Simulation summary

ωB97M-V//ωB97X-D3(BJ) predicts that the gas-phase dissociative electron attachment e⁻ + HfCp2(OH) → HfCp(OH)⁻ + Cp (remark: not checked against measurements) has a 0 K thermochemical threshold energy of 4.14 eV. B2GP-PLYP-D3(BJ)//ωB97X-D3(BJ) predicts that the gas-phase dissociative ionization e⁻ + YCl2Br → YCl2 + Br⁺ + 2 e⁻ (remark: not checked against measurements) has a 0 K thermochemical threshold energy of 16.28 eV. B2GP-PLYP-D3(BJ)//ωB97X-D3(BJ) predicts that the gas-phase dissociative ionization e⁻ + Zr(NCO)(OMe)3 → Zr(NCO)(OMe)2⁺ + OCH3 + 2 e⁻ (remark: not checked against measurements) has a 0 K thermochemical threshold energy of 11.32 eV. ωB97M-V//ωB97X-D3(BJ) gives the gas-phase dissociative ionization e⁻ + GeMe3Br → GeMe2Br⁺ + CH3 + 2 e⁻ (remark: not checked against measurements) a 0 K thermochemical threshold energy of 10.22 eV. PBE0-D3(BJ)//ωB97X-D3(BJ) predicts that the gas-phase ion-pair formation e⁻ + Si(allyl)Cl3 → Si(allyl)Cl2⁺ + Cl⁻ + e⁻ (remark: not checked against measurements) has a 0 K thermochemical threshold energy of 8.16 eV. ωB97M-V//ωB97X-D3(BJ) gives electron-induced dipolar dissociation (DD) of an isolated Rh(OH) molecule into Rh⁺ and [OH]⁻ (remark: not checked against measurements; an atom's spin-orbit lowering may be too small) a 0 K thermochemical threshold energy of 8.62 eV. r2SCAN-D4//ωB97X-D3(BJ) predicts that the gas-phase dissociative ionization e⁻ + Zr(SiH3)(OMe)3 → Zr(SiH3)(OMe)2⁺ + OCH3 + 2 e⁻ (remark: not checked against measurements) has a 0 K thermochemical threshold energy of 10.98 eV. CCSD(T)//ωB97X-D3(BJ) predicts that the gas-phase ion-pair formation e⁻ + SiH3(OtBu) → SiH3⁻ + OtBu⁺ (rearranged) + e⁻ (remark: not checked against measurements) has a 0 K thermochemical threshold energy of 9.34 eV. r2SCAN-D4//ωB97X-D3(BJ) predicts that the gas-phase dissociative electron attachment e⁻ + TaO(OMe)3 → TaO(OMe)2 + OCH3⁻ (remark: not checked against measurements) has a 0 K thermochemical threshold energy of 3.42 eV. B2GP-PLYP-D3(BJ)//ωB97X-D3(BJ) gives the gas-phase dissociative ionization e⁻ + NbF2Cl → NbF2⁺ + Cl + 2 e⁻ (remark: not checked against measurements) a 0 K thermochemical threshold energy of 12.46 eV. B2GP-PLYP-D3(BJ)//ωB97X-D3(BJ) predicts that the gas-phase dissociative ionization e⁻ + SeHF → SeF + H⁺ + 2 e⁻ (remark: not checked against measurements) has a 0 K thermochemical threshold energy of 16.54 eV. CCSD(T)//ωB97X-D3(BJ) predicts that dissociative electron attachment to gas-phase AuCl yielding Cl⁻ and Au (remark: not checked against measurements) has a 0 K thermochemical threshold energy of -0.64 eV. ωB97M-V//ωB97X-D3(BJ) gives the gas-phase ion-pair formation e⁻ + Ga(NMe2)2 → Ga(NMe2)⁺ + NMe2⁻ + e⁻ (remark: not checked against measurements) a 0 K thermochemical threshold energy of 7.85 eV. ωB97M-V//ωB97X-D3(BJ) gives the EI fragmentation pathway MoH + e⁻ → Mo⁺ + H + 2e⁻ (gas phase) (remark: not checked against measurements) a 0 K thermochemical threshold energy of 9.28 eV. r2SCAN-D4//ωB97X-D3(BJ) predicts that the gas-phase dissociative ionization e⁻ + C6H5F → Ph + F⁺ + 2 e⁻ (parent molecule: fluorobenzene) has a 0 K thermochemical threshold energy of 22.84 eV. r2SCAN-D4//ωB97X-D3(BJ) gives the gas-phase dissociative electron attachment e⁻ + PtOCl → PtO⁻ + Cl (remark: not checked against measurements; a ground state's spin is unsure) a 0 K thermochemical threshold energy of 1.44 eV. PBE0-D3(BJ)//ωB97X-D3(BJ) gives the gas-phase ion-pair formation e⁻ + SnMe3(iPr) → SnMe3⁻ + iPr⁺ + e⁻ (remark: not checked against measurements) a 0 K thermochemical threshold energy of 8.41 eV. r2SCAN-D4//ωB97X-D3(BJ) gives e + BH(NH$_2$) → H + B(NH$_2$)+ + 2e (dissociative ionization, gas phase) (remark: not checked against measurements) a 0 K thermochemical threshold energy of 11.91 eV. CCSD(T)//ωB97X-D3(BJ) gives the gas-phase electron-impact dissociative ionization e + CF$_3$CH$_2$ → CF$_3$⁺ + CH$_2$ + 2e (parent molecule: 2,2,2-trifluoroethyl radical) (remark: not checked against measurements) a 0 K thermochemical threshold energy of 13.61 eV. PBE0-D3(BJ)//ωB97X-D3(BJ) predicts that the dissociative attachment process e + NiFCl → Cl + NiF⁻ in the gas phase (remark: not checked against measurements; a ground state's spin is unsure) has a 0 K thermochemical threshold energy of 2.76 eV. PBE0-D3(BJ)//ωB97X-D3(BJ) predicts that the gas-phase dissociative electron attachment e⁻ + GeMe3(acac) → GeMe2(acac) + CH3⁻ (acac: acetylacetonato) (remark: not checked against measurements) has a 0 K thermochemical threshold energy of 2.39 eV. B2GP-PLYP-D3(BJ)//ωB97X-D3(BJ) gives the gas-phase dissociative ionization e⁻ + Ta(NtBu)(NEtMe)2 → Ta(NEtMe)2⁺ (rearranged) + NtBu + 2 e⁻ (remark: not checked against measurements; a ground state's spin is unsure) a 0 K thermochemical threshold energy of 11.61 eV. B2GP-PLYP-D3(BJ)//ωB97X-D3(BJ) predicts that the gas-phase ion-pair formation e⁻ + InEt2(hmds) → InEt(hmds)⁺ + C2H5⁻ + e⁻ (hmds: bis(trimethylsilyl)amido) (remark: not checked against measurements) has a 0 K thermochemical threshold energy of 8.34 eV. PBE0-D3(BJ)//ωB97X-D3(BJ) predicts that the gas-phase ion-pair formation e⁻ + GaMe2(CH2tBu) → GaMe2⁻ + CH2tBu⁺ (rearranged) + e⁻ (remark: not checked against measurements) has a 0 K thermochemical threshold energy of 8.52 eV. PBE0-D3(BJ)//ωB97X-D3(BJ) gives the reaction IrCl3Br(g) + e⁻ → IrCl2Br(g) + Cl⁻(g) (remark: not checked against measurements; a ground state's spin is unsure) a 0 K thermochemical threshold energy of -1.20 eV. ωB97M-V//ωB97X-D3(BJ) predicts that the gas-phase dissociative ionization e⁻ + LuCl → Lu + Cl⁺ + 2 e⁻ (remark: not checked against measurements; includes a large, rough spin-orbit shift; an atom's spin-orbit lowering may be too small) has a 0 K thermochemical threshold energy of 18.63 eV. ωB97M-V//ωB97X-D3(BJ) predicts that the gas-phase ion-pair formation e⁻ + MgCl(NH2) → Mg(NH2)⁺ + Cl⁻ + e⁻ (remark: not checked against measurements) has a 0 K thermochemical threshold energy of 8.34 eV. r2SCAN-D4//ωB97X-D3(BJ) predicts that the gas-phase dissociative electron attachment e⁻ + ZrCl3(NEt2) → ZrCl3 + NEt2⁻ (remark: not checked against measurements) has a 0 K thermochemical threshold energy of 3.10 eV. B2GP-PLYP-D3(BJ)//ωB97X-D3(BJ) predicts that the gas-phase dissociative ionization e⁻ + C2H3Cl → CH2CCl + H⁺ + 2 e⁻ (parent molecule: chloroethylene) (remark: this method's mean absolute error is over its lab check's limit) has a 0 K thermochemical threshold energy of 18.14 eV. r2SCAN-D4//ωB97X-D3(BJ) predicts that the gas-phase dissociative ionization e⁻ + Ge(OH)(dmap) → Ge(OH)⁺ + dmap + 2 e⁻ (dmap: 1-dimethylamino-2-propoxo) (remark: not checked against measurements) has a 0 K thermochemical threshold energy of 11.11 eV. r2SCAN-D4//ωB97X-D3(BJ) predicts that the gas-phase dissociative ionization e⁻ + HfCl3(acac) → HfCl3⁺ + acac + 2 e⁻ (acac: acetylacetonato) (remark: not checked against measurements) has a 0 K thermochemical threshold energy of 13.28 eV. PBE0-D3(BJ)//ωB97X-D3(BJ) gives the gas-phase dissociative ionization e⁻ + BMe2(NH3) → BMe(NH3)⁺ + CH3 + 2 e⁻ (remark: not checked against measurements) a 0 K thermochemical threshold energy of 9.49 eV.